DD-PBE0 gives InAl₄P₅ (R3m, No. 160) a computed E_g^dir of 2.791 eV.

TASK predicts that MgCd₂Se₃ (Cc, No. 9) has a computed E_g^dir of 2.825 eV.

DFT (PBEsol) gives B₄P₂AsSb (Amm2, No. 38) (P = 10 GPa) a computed E_g^dir of 0.690 eV.

hybrid DFT (HSE06) predicts that NaAuCdSiS₂Se₂ (P1, No. 1) has a computed E_g^dir of 2.819 eV.

rVV10 gives Br₃F (Cmc2₁, No. 36) (P = 4 GPa) a computed E_g^dir of 1.295 eV.

CAM-B3LYP predicts that CaNbOsGa (F4̄3m, No. 216) has a computed E_g^dir of 3.864 eV.

RS-DDH predicts that Te2O3F2 (P-1) (-1% biaxial strain in the (001) plane) has a computed E_g^dir of 5.523 eV.

HSE06+D3 predicts that TaO₂H (R3m, No. 160) has a computed E_g^dir of 5.156 eV.